First-principles data

compound; space group; system; method; surface energy [J m⁻²]
Al₅Mo₇N₁₄(401) surface; Cmcm, orthorhombic; -; PBEsol; 2.88
CaLaBiO₂F₄(102) surface; I4mm, tetragonal; -; r2SCAN; 0.62
Sc4NbGe3; I4/mcm; (211) surface; LDA; 1.70
Nd(NH2SO3)3·2H2O; P-1; (01-1) surface; r2SCAN+D4; 0.35